First-principles data

When monoclinic W₄Se₃STe₄ [Cm, monoclinic] is calculated with SOGGA (remark: doubtful: it includes the strain energy of another functional's geometry), the formation energy is -0.36 eV/atom.

We ran DFT (LDA) on monoclinic HfNb₂Se₅Te [Cm, monoclinic] (remark: doubtful: it includes the strain energy of another functional's geometry) and found that its formation energy is -0.94 eV/atom.